Calculated properties

At the GGA-PBEsol level, P substituting for O (next to 1 Ti) in K2Ti2O5 (C2/m) (1 in 20) shows a total spin moment per cell of 1 μB and a largest local magnetic moment (spin contribution) of 0.426 μB.
At the HLE17 level, a Cu_Mg center in Al2MgO4 spinel (with 25% copper) shows a total spin moment per cell of 0.999 μB and a largest local magnetic moment (spin contribution) of 0.614 μB.
At the LDA level, a neutral As vacancy (site 2 of 4) in Ga7P3As4 (R3m) (42-atom cell) (remark: doubtful) shows a total spin moment per cell of 0.002 μB and a largest local magnetic moment (spin contribution) of 0.000 μB.
According to r²SCAN, a Hf_La center in Cl6LaRb3 (R-3, No. 148) (substituted fraction x = 1/4) has a total spin moment per cell of 1 μB and a largest local magnetic moment (spin contribution) of 0.567 μB.
According to HLE16, Zn substituting for Ag in NaAgV2O4F4 (P2/c) (1 in 4) has a total spin moment per cell of 0.999 μB and a largest local magnetic moment (spin contribution) of 0.804 μB.
At the GGA-PBEsol level, Mn substituting for Al (13-fold site) in Fe3Al2Si3 (P-1) (1 in 8) shows a total spin moment per cell of 4 μB and a largest local magnetic moment (spin contribution) of 2.888 μB.
At the GGA-PBEsol level, an O_i[0] center in CuInMn2Se4 (I-42m, No. 121) (simulation box of 32 atoms) shows a total spin moment per cell of 0.000 μB and a largest local magnetic moment (spin contribution) of 4.037 μB.
According to r2SCAN+rVV10, a neutral Ba vacancy in BaCuCrTe3 (P21/m) (24-atom cell) (remark: doubtful: the moment doesn't fit the electron count, so bands are partly filled on this k-mesh) has a total spin moment per cell of 10.95 μB and a largest local magnetic moment (spin contribution) of 3.366 μB.
At the LDA level, a Fe_Cu center in CuAu-ordered CuInS2 (substituted fraction x = 1/8) shows a total spin moment per cell of 3.075 μB and a largest local magnetic moment (spin contribution) of 2.677 μB.
At the r²SCAN level, a F_i[0] center in O6ScY3 (Cmc21, No. 36) (simulation box of 40 atoms) shows a total spin moment per cell of 1 μB and a largest local magnetic moment (spin contribution) of 0.151 μB.
At the r²SCAN level, a Co_Hg center in cinnabar-type HgO (substituted fraction x = 1/12) shows a total spin moment per cell of 3 μB and a largest local magnetic moment (spin contribution) of 2.494 μB.
At the optB88-vdW level, an As_S center (site 2 of 2) in SSe (P212121, No. 19) (substituted fraction x = 1/16) shows a total spin moment per cell of 1 μB and a largest local magnetic moment (spin contribution) of 0.233 μB.
According to r²SCAN, Si-site vanadium in sillimanite (Al2O5Si) (substituted fraction x = 1/4) has a total spin moment per cell of 1 μB and a largest local magnetic moment (spin contribution) of 0.758 μB.
At the PBEsol+SOC level, a Co_Ag center (site 1 of 2) in Ag2GeHgTe4 (I-4, No. 82) (substituted fraction x = 1/8) (remark: doubtful) shows a total spin moment per cell of 2.037 μB.
At the PBEsol+D3 level, a P_S center (next to 2 S) in KS3Tl (Cc, No. 9) (substituted fraction x = 1/24) shows a total spin moment per cell of 1 μB and a largest local magnetic moment (spin contribution) of 0.360 μB.
At the GGA-PBEsol level, an Au_Cu center in CuO6Ta2 (Imm2, No. 44) (substituted fraction x = 1/4) shows a total spin moment per cell of 2 μB and a largest local magnetic moment (spin contribution) of 0.521 μB.